HSE06 on r²SCAN geometries gives an O atom (bonded to 3 In and 1 Zn; 2.43 Å from the defect) at interstitial H (charge +1; as a hydroxyl; nearest metals In at 2.6 Å, In at 2.7 Å, In at 2.8 Å, Ga at 2.8 Å and In at 2.9 Å) in amorphous In-Ga-Zn-O (In:Ga:Zn = 3:1:2) (remark: such values missed their lab check; a learned potential made the glass) a ¹⁷O NMR quadrupolar coupling parameter C_Q of -2.83 MHz.